DFT results

With PBEsol, we obtain for zirconium tantalum silicide (ZrTaSi) [I4/mmm] (remark: doubtful: it relaxed to a cell whose proportions differ from the given one's by over 8%) a cell volume per atom of 17.7 Å^3/atom.

Calculations on Al2NP [P3m1] with PBEsol yield a stiffness matrix element C44 of 48.97 GPa, a Poisson's ratio (Voigt–Reuss–Hill average) of 0.295, a Vickers hardness (empirical model) of 8.367 GPa, a longitudinal wave velocity of the polycrystalline aggregate of 8.328 km/s, a transverse acoustic velocity v_T in polycrystalline form of 4.490 km/s and a Debye temperature from elastic constants of 605.8 K.

Calculations on Cu₂SiTe₃ [Cmc2₁] with PBEsol yield a softest optical mode frequency at q = 0 (negative if unstable) of 37.22 cm⁻¹.

With MACE-MPA-0 (machine-learned potential), we obtain for gallium antimonate [P2/c] (remark: without LO-TO splitting) a maximum zone-center phonon frequency (no LO-TO splitting) of 723 cm⁻¹.

With r2SCAN+D3(BJ), we obtain for ZnInGaTeS3 [P1] an enthalpy of formation of -0.78 eV per atom.

Calculations on half-Heusler HfIrSb with PBEsol yield a cell volume per atom of 20.5 Å^3/atom.

With r2SCAN+D3(BJ), we obtain for SnS2 [R-3m] (+1.6% biaxial strain in the (0001) plane) a softest optical mode frequency at q = 0 (negative if unstable) of 23.87 cm⁻¹.

Calculations on SbCu [P63/mmc] with M06-SX yield a DOS within ~0.2 eV of E_F of 0.268 states/eV per atom and an average electron speed at the Fermi level of 10.41 10⁵ m/s.

With PBEsol, we obtain for intermetallic BaMgIn₃ [I-4m2] (+1% biaxial strain in the (001) plane, other dimensions held) a softest optical mode frequency at q = 0 (negative if unstable) of 43.84 cm⁻¹.

Calculations on Na₂InBiIBr₅ [P1] with r²SCAN yield a compression modulus of 16 GPa.

Calculations on ordered Sc₀.₅Al₀.₅N [P3m1] (at 2.5 GPa) with r²SCAN yield a cell volume per atom of 12.2 Å^3/atom.

Calculations on Hf2Al [P-62m] with SOGGA (remark: without LO-TO splitting) yield a maximum zone-center phonon frequency (no LO-TO splitting) of 328 cm⁻¹.

With PBEsol, we obtain for intermetallic Au₂AgZn [P4/mmm] a cell volume per atom of 16.1 Å^3/atom.

Calculations on Ga₅Al₂P₃Sb₄ [R3m] (-1.5% biaxial strain in the (0001) plane) with PBEsol (remark: without LO-TO splitting) yield a maximum zone-center phonon frequency (no LO-TO splitting) of 436 cm⁻¹.

With PBEsol, we obtain for intermetallic ZrVW [P4/nmm] (on the lattice of TiVW) an avg. NN distance r_NN of 2.630 angstrom and a Zr-site bond length averaged over the 14 nearest neighbours of 2.966 angstrom.

Calculations on LiNbO3-type zinc metatitanate (+3% biaxial strain in the (0001) plane, other dimensions held) with DD-r2SCANH yield a calculated band gap of 5.00 eV. When unstrained ZnTiO3 (R-3) is measured, the band gap is 3.06 eV.

Calculations on intermetallic PtZn₂Al [P6₃/mmc] with r2SCAN+SOC yield a calculated band gap of 0.00 eV.

Calculations on intermetallic LaNi₂Ga [R-3m] (on the lattice of LaNi2Si) with WC yield an average electron speed at the Fermi level of 4.040 10⁵ m/s.

With HSEsol, we obtain for Ag3Cu2 [Fmmm] a DOS within ~0.4 eV of E_F of 0.221 states/eV per atom.

With HSE06, we obtain for chromium monogermanide [P2₁3] (+1.5% biaxial strain in the (001) plane) (remark: doubtful) an elastic strain energy of 1.063 meV per atom and an average in-plane normal stress (+ tensile, − compressive) of 1.112 GPa.

Calculations on zirconium titanium carbide (Zr₂TiC₃) [I4/mmm] with PBEsol (remark: doubtful) yield a bare c-axis plasma frequency ω_p,c of 2.970 eV.

With rSCAN, we obtain for intermetallic Zr₂Al [I4/mcm] (+3% uniaxial strain along [100]) a calculated band gap of 0.00 eV. When unstrained Zr2Al (phase not stated) is measured, the band gap is 0 eV (metallic, no gap).

With rVV10, we obtain for Nb2CSe2 [C2/m] a cell volume per atom of 17.9 Å^3/atom.

With LDA, we obtain for ordered Rb₂S₀.₅Se₀.₅ [P4/mmm] (remark: doubtful) a m_h* (harmonic average over directions) of 2.609 m_e.